First-principles data

When a Ga atom (bonded to 5 O; 2.23 Å from the defect) at an O vacancy holding one H (charge -1; as H on metal; the missing O was bonded to 1 In, 1 Ga and 2 Zn; nearest metals Zn at 1.6 Å, Zn at 1.9 Å, Ga at 2.2 Å, In at 2.6 Å and Ga at 3.0 Å) in InGaZnO4 (amorphous, quench rate = 3 K/ps) is calculated with r2SCAN (remark: not checked against measurements; a learned potential made the glass; metals trap two of the electrons, and in HSE06 such forms are almost never as stable as charge +1; without the cell's charged background, about 0.2 eV higher per unit of positive charge; with the core hole its sign may differ), the initial-state Ga 1s binding-energy shift (relative to its element's mean in the defect-free film) is 0.61 eV and the initial-state Ga 1s binding-energy shift (relative to the same atom without the defect) is 0.38 eV.